a single Au adatom on Si(111), with one Cl on each top Si atom; r2SCAN+rVV10 (remark: the adatom is metastable, as it's lower once it enters or rearranges the surface; may depend on the cell and k-mesh); distance to the nearest Si atom (at its lowest site) 2.49 Å; height above the clean surface's outermost atom (at its lowest site) -0.66 Å; Bader charge (at its lowest site) -0.19 e; magnitude of its Hirshfeld spin moment (at its lowest site) 0.00 μB
α-cristobalite SiO2(101) slab bearing 4.9 single silanols (≡Si-OH) per square nanometer of surface, gain peak (mostly the O-H stretch of weakly hydrogen-bonded OH bonded to Si) in the infrared difference spectrum (after less before, reacting groups only, field normal to the surface, 20 cm-1 line width) of the step O-Hf(OMe)3* + H2S → O-Hf(OMe)2(SH)* + MeOH (earlier: Hf(OMe)4 monomer binds at O-H and loses OMe as MeOH), 1.6 nm² cell; r2SCAN+rVV10 (remark: such values missed their lab check in r2SCAN+rVV10; the product may have lower forms); harmonic wavenumber 3645 cm-1